{"formula": "Ag7In3 (100) surface", "sg": "C2/m", "case": "14.6 Å thick layer", "xc": "hybrid DFT (HSE06)", "remark": "doubtful: it includes the strain energy of another functional's geometry", "surface formation energy [J/m2]": 0.77}
{"formula": "Au6AgIn2", "case": "(100) film, about 9 Å thick", "xc": "DFT-PBEsol", "work function Φ [eV]": 4.53}
{"formula": "CaSrTe4", "sg": "P4/nbm", "case": "neutral antisite Ca on the Te sublattice, 24-atom cell, μi = μi(pure element)", "xc": "PET-OMat-S (machine-learned potential)", "defect formation energy [eV]": -0.54}
{"formula": "B2RuTi2 (100) surface", "sg": "P4/mbm", "case": "5.8 Å thick layer", "xc": "r²SCAN+rVV10", "near-Fermi-level density of states (DOS, window half-width ≈ 0.2 eV) [states/eV per atom]": 0.717}
{"formula": "Fr4Mg2SeS3", "sg": "Cm", "xc": "hybrid DFT (HSE06)", "volume [Å³ per atom]": 36.3}
{"formula": "AsSn4Te7", "sg": "P-3m1", "case": "Br on the Te site (site 4 of 4), 1/21 substitution", "xc": "DFT (r2SCAN)", "near-Fermi-level density of states (DOS, window half-width ≈ 0.4 eV) [states/eV per atom]": 0.386}
{"formula": "L21 AlNbRu2", "case": "Ca on the Nb site, 1/8 substitution", "xc": "PET-OMAD-S (machine-learned potential)", "substitutional energy [eV]": 2.07}
{"formula": "Cu4Te4Ti", "sg": "I-42m", "case": "Bi on the Te site, 1/16 substitution", "xc": "DFT-PBEsol", "remark": "doubtful", "net spin magnetisation per cell [μ_B]": 0.307, "highest spin moment of any atom [μ_B]": 0.111}
{"formula": "L12 TiPd3", "sg": "Pm-3m", "xc": "DFT-PBEsol", "near-Fermi-level density of states (DOS, window half-width ≈ 0.2 eV) [states/eV per atom]": 0.562, "mean magnitude of the group velocity on the Fermi surface [10⁵ m/s]": 2.061}
{"formula": "CaMgSb (100) surface", "sg": "I4/mmm", "case": "4.4 Å thick layer", "xc": "DFT (r2SCAN)", "surface formation energy [J/m2]": 0.75}
{"formula": "Ga2O7V2 (010) surface", "sg": "C2/m", "case": "4.3 Å thick layer", "xc": "HISS", "remark": "doubtful", "electron affinity (EA) [eV]": 4.23}
{"formula": "CuMg5Rh6 (001) surface", "sg": "Immm", "case": "6.5 Å thick layer", "xc": "hybrid DFT (HSE06)", "calculated energy band gap [eV]": 0.00}